AbA BcB-stacked Janus bilayer MoSSe (Se-Mo-S/S-Mo-Se), under 8 GPa of vertical compressive stress, atomic planes lettered upward, capitals mark anions | rev-vdW-DF2 with spin-orbit coupling (remark: not checked against measurements) | valence-band splitting Δv(K) between the two highest bands: 168 meV | ⟨φ⟩_top − ⟨φ⟩_bottom (layer averages of the electrostatic potential at the atoms): -154.3 mV